Calculated properties

| Formula | Space group | Functional | Computed minimum direct energy gap [eV] |
|---|---|---|---|
| CuGaGeTe₄ | I4̄, tetragonal | HSE06 | 1.26 |